Calculated properties

When hexagonal Co3Si [P63/mmc] is calculated with r²SCAN, the B_0 is 217 GPa.

We ran r2SCAN+U+rVV10 on rhombohedral CoMoF6 [R-3] and found that its B_0 is 36 GPa.

When tetragonal CaNiN [P42/mmc] is calculated with PBEsol, the B_0 is 118 GPa.

When rhombohedral Ti4Nb2Mn6Ge [R-3m] is calculated with r²SCAN, the B_0 is 104 GPa.

When W2Co3Si [P63/mmc] is calculated with r²SCAN, the B_0 is 315 GPa.

We ran r2SCAN+rVV10 on trigonal AgCdTeI [P3m1] and found that its B_0 is 36 GPa.

When orthorhombic CuNiO2 [Cmme] is calculated with r2SCAN+U, the B_0 is 184 GPa.

We ran r2SCAN+rVV10 on Cs2CaTe2 [Ibam] and found that its B_0 is 15 GPa.

We ran r2SCAN+rVV10 on orthorhombic YGeF7 [Pmmn] and found that its B_0 is 56 GPa.

When hexagonal NbMn4P5 [P-6m2] is calculated with r²SCAN, the B_0 is 97 GPa.

When tetragonal KFe2OF5 [P4/mmm] is calculated with r2SCAN+U, the B_0 is 104 GPa.

We ran r2SCAN+rVV10 on tetragonal Ba2Mn2Zn2As2Te3 [I-4m2] and found that its B_0 is 48 GPa.

We ran PBEsol on hexagonal HfTiMn3SiH3 [P63mc] and found that its B_0 is 185 GPa.

When orthorhombic SiTeS [I212121] is calculated with r2SCAN+rVV10, the B_0 is 26 GPa.

When Mn3Co4Al [Im-3m] is calculated with r²SCAN, the B_0 is 202 GPa.

We ran r2SCAN+U on monoclinic CrMoO3 [P2/c] and found that its B_0 is 208 GPa.